Simulation summary

Within r²SCAN, an interfacial N dangling bond backed by two Al and one Ga, with H added, in Si3N4 on the polar faces of Al0.25Ga0.75N (1.0 Å into the Al0.25Ga0.75N from interface 2, the N face, (000-1), of Al0.25Ga0.75N against Si3N4) (remark: one site in one model; a lower structure may be missing; not checked against measurements) is found to have a binding energy (positive if bound) relative to interstitial H 5.8 Å into the Al0.25Ga0.75N (Fermi level at the VBM of Al0.25Ga0.75N) of 1.30 eV, a binding energy (positive if bound) relative to interstitial H 5.8 Å into the Al0.25Ga0.75N (Fermi level at mid-gap of Al0.25Ga0.75N) of 2.26 eV and a binding energy (positive if bound) relative to interstitial H 5.8 Å into the Al0.25Ga0.75N (Fermi level at the CBM of Al0.25Ga0.75N) of 1.75 eV.